Calculated properties

Compound	Space group	Functional	Remark	Energy by which the lowest direct gap exceeds the band gap with the DD-r2SCANH functional [eV]
zircon-type VTmO4	-	DD-r2SCANH	4f levels left out	0.00
Ga2MgSiN4	I-42m, No. 121	DD-r2SCANH with spin-orbit coupling	-	0.18
MgCaSrP2	Cmc21, No. 36	DD-r2SCANH with spin-orbit coupling	-	0.27
BiLaO2I2	P4mm, No. 99	DD-r2SCANH with spin-orbit coupling	-	0.21
HfBa2O4	I4/mmm, No. 139	DD-r2SCANH with spin-orbit coupling	-	0.14
cubic spinel Zn2GeO4	Fd-3m, No. 227	DD-r2SCANH with spin-orbit coupling	-	0.00
Cu3PS4	Pmn21	DD-r2SCANH with spin-orbit coupling	-	0.09
wurtzite MgS	-	DD-r2SCANH	-	0.00
ordered Mg0.25Cd0.75S	P-43m, No. 215	DD-r2SCANH with spin-orbit coupling	-	0.00
Sr2Li2Ge5O13	P-1, No. 2	DD-r2SCANH with spin-orbit coupling	-	0.00
ZnAg2Br2Cl2	C2, No. 5	DD-r2SCANH with spin-orbit coupling	-	0.00
alpha-Si3N4	-	DD-r2SCANH	-	0.07
Mg2In2Se4S	P-3m1	DD-r2SCANH with spin-orbit coupling	-	0.00
NbY3O7	C2221, No. 20	DD-r2SCANH with spin-orbit coupling	-	0.24
Sr2BiScO6	P21/c	DD-r2SCANH with spin-orbit coupling	-	0.12
Nd3Cu3Sb4	I-43d	DD-r2SCANH	4f levels left out	0.08